Computed values

We ran r²SCAN, harmonic on NaLaSe2 in No. 166 (element: Na) and found that its square root of the one-axis MSD of sodium atoms at 298 K calculated with the r²SCAN functional is 0.155 Å.